First-principles data

tetragonal Sr₅Si₂As (I4/mcm), neutral As interstitial (Asᵢ), 32-atom cell, from the pure elements by DFT (r2SCAN) -> defect formation enthalpy ΔHf -1.15 eV
cubic CuZr₂Te₄ (Fd3̄m), neutral Zr on the Cu site (Zr(Cu)), 28-atom cell, from the pure elements by vdW-DF3-opt2 (remark: doubtful: it includes the strain energy of another functional's geometry) -> defect formation enthalpy ΔHf 0.86 eV